First-principles data

crystal & system & functional & remark & Gibbs free energy of the second intermediate (adduct) relative to the separated reactants at 25 °C [kJ/mol] \\
\hline
Si(OH)$_2$F–OSiH$_3$ + H2O (aqueous Si–O cleavage, SiO$_2$ cluster model) & 1 further explicit water, in pure water, associative path & DLPNO-CCSD(T)/CBS//B3LYP-D4 plus ωB97M-V/SMD solvation & this method missed its lab check; a structure keeps a stray imaginary mode & 60.8 \\